DFT results

Calculations on scandium dissolved at low concentration in Ti6CN2 in P42/mnm with DFT-r2SCAN yield a heat of solution of Sc on Ti's site of 0.52 eV, a heat of solution of Sc on Ti's site at saturation of 0.59 eV and a change of volume by one atom of Sc on Ti's site of 4.7 Å³.